Simulation summary

non-crystalline Al2O3 with 7.2 surface OH groups per square nanometer, HfCl4 adsorbed on a full inhibitor layer of acetic acid (bound by AcOH + OH* → C2H3O2* + H2O; 5.4 per nm²), less one molecule per cell,, 1.11 nm² surface unit cell; transition-state theory on r2SCAN+rVV10 (remark: not checked against measurements; one patch of a glass that a learned potential made; the reference layer relaxed to a lower form; the slab has a lower form; with estimated vibrations); Arrhenius Ea for molecular desorption at 250 °C 1.75 eV; log10(ν_des / s⁻¹) for desorption of the intact molecule at 250 °C 18.2; log10(k_des/s⁻¹) for molecular desorption at 150 °C -2.7; log10(k_des/s⁻¹) for molecular desorption at 250 °C 1.3; log10(k_des/s⁻¹) for molecular desorption at 350 °C 4.0